Calculated properties

PBEsol gives BaScSn [P4/nmm] a volume of 33 Å³ per atom.